Task: estimate the BEEF-vdW on rescaled rev-vdW-DF2 geometries result for P at a subsurface interstitial site of the Si/Ti-terminated Ti<sub>5</sub>Si<sub>3</sub>(0001) surface (most stable subsurface site at depths of 2.15 to 4.3 Å, 2.1 P per nm²) (remark: the same calculation in rev-vdW-DF2 missed its lab check on pure metals).
Answer: absorption energy (P taken from gaseous PH3 minus 3/2 H2, negative if exothermic) -2.32 eV and energy relative to P on the surface -0.41 eV

Q: What does BEEF-vdW on rescaled rev-vdW-DF2 geometries give for F absorbed interstitially just under the Al-terminated Al<sub>3</sub>Ti(110) surface (most stable subsurface site at depths of 2.15 to 5 Å, 1.4 F per nm²) (remark: the same calculation in rev-vdW-DF2 missed its lab check on pure metals)?
A: The absorption energy (F taken from gaseous HF minus ½ H2, negative if exothermic) is 0.93 eV and the energy relative to F on the surface is 2.45 eV.

Task: estimate the RPBE on rescaled rev-vdW-DF2 geometries result for P absorbed interstitially just under the Si-terminated ZrSi<sub>2</sub>(021) surface (c < a < b, 1.6 P nm⁻², lowest-energy position down to 2.58 Å below the surface) (remark: the same calculation in rev-vdW-DF2 missed its lab check on pure metals; a whole plane shifted sideways, so it may depend on the slab's size; metastable, as a structure with a displaced host atom lies over 1 eV lower).
Answer: absorption energy (P taken from gaseous PH3 minus 3/2 H2, negative if exothermic) 2.46 eV and energy relative to P on the surface 3.57 eV

Q: What does r2SCAN+rVV10 on rescaled rev-vdW-DF2 geometries give for subsurface interstitial B under the Al/Ru-terminated RuAl(110) surface (1.3 B atoms/nm², most stable site up to 2.15 Å deep) (remark: the same calculation in rev-vdW-DF2 missed its lab check on pure metals; the slab may have a lower magnetic state)?
A: The absorption energy (B taken from gaseous BH3 minus 3/2 H2, negative if exothermic) is -0.69 eV and the energy relative to B on the surface is 0.66 eV.